At the DFT (PBEsol) level, a (10-10)-oriented surface of hafnium zirconium gallium antimonide (Hf3Zr3GaSb2) (space group P-62m, no. 189) (19.5 Å film) shows a N(E) within ~0.2 eV of EF of 0.770 states/eV per atom.